Simulation summary

formula; space group; system; theory; surface energy per unit area [J/m²]
Mg2Ti3O8; P4_332, No. 212; (100) face; r2SCAN; 1.1
ScPt2Zn; Fm-3m, No. 225; (211) face; r2SCAN; 1.5